Simulation summary

crystal, space group, functional, calculated E_g [eV]
tetragonal ScPb2TaO6, "P4/mbm, tetragonal", DFT-HSE06, 2.86
rhombohedral Ba3ZnSe4, "R-3c, rhombohedral", DFT-PBEsol, 1.63